Computed values

crystal, space group, case, method, remark, volume [Å3/atom]
Sr2MnO3, Immm, -1% uniaxial strain along [010], rigid-ion Morse (force field), doubtful: it relaxed to a cell whose proportions differ from the given one's by over 8%, 15.6
CaPd₂AsP₃, Imm2, (001) plane strained biaxially by +2.4%, BEEF-vdW, -, 21.3